Computed values

r2SCAN+SOC run on InScS3, 2D form (remark: doubtful) finished: electron affinity = 4.60 eV
PBE run on Mn2SnTiO6 in No. 146 finished: density = 5.285 g/cm³, mean distance to the nearest neighbour = 2.009 Å, lattice constant a = 5.290 Å, lattice constant c = 14.49 Å, mean distance from the Sn site to its 6 nearest neighbours = 2.101 Å
PBEsol run on CsCl-type RuSi in No. 221, +2.4% [001]/[110] shear strain finished: energy relative to the unstrained cell = 1.348 meV/atom, shear stress = 1.654 GPa
MS2 run on Ag2CuSn in Pm, +1.6% uniaxial strain along [010] finished: density of states within about 0.4 eV of the Fermi level = 0.258 states/eV per atom
rVV10 run on HfSeO, 2D form, +0.5% equibiaxial in-plane strain finished: calculated band gap = 1.26 eV
optB88-vdW run on VNbCSi in No. 160 finished: density of states within about 0.2 eV of the Fermi level = 0.910 states/eV per atom, mean Fermi velocity = 3.417 10⁵ m/s
PET-OMat-S (machine-learned potential) run on Ba2GaSbS6 in Fm-3m (remark: without LO-TO splitting) finished: top optical phonon = 328 cm⁻¹
PBEsol run on Fe3PdNi2 in No. 12, -1% biaxial strain parallel to (001) finished: lattice constant a = 10.61 Å, lattice constant b = 2.561 Å, lattice constant c = 5.249 Å, density = 9.398 g/cm³, mean distance to the nearest neighbour = 2.448 Å, shortest distance from Pd to its first shell of neighbours = 2.558 Å